Computed values

Formula & Case & Theory & Remark & Transition-state energy relative to the separated reactants [eV] \\
\hline
bare W(110) surface & reaction MoO2Cl2 → MoO2Cl* + Cl* at a full inhibitor layer of butylphosphonic acid (bound by BuPO3H2 → PC4H10O3* + ½ H2; 5.4 per nm²), 1.48 nm² periodic slab model & optB88-vdW//r²SCAN+rVV10 & not checked against measurements; an inhibitor lifts off the surface, over an unknown barrier; from a constrained structure, not a true saddle; includes a rearrangement of the surface; the inhibitors move aside, over an unknown barrier; the top may be a constrained point on the way into the layer & 0.36 \\